PBE0-D3(BJ) on r²SCAN+rVV10 geometries gives one N2 molecule in Y<sub>2</sub>Si<sub>2</sub>O<sub>7</sub> with an amorphous structure (remark: not checked against measurements; a learned potential made the glass) a solution energy E<sub>sol</sub> at the lowest-energy site (gas-phase reference, negative = bound, median over 5 simulation cells) of 0.39 eV.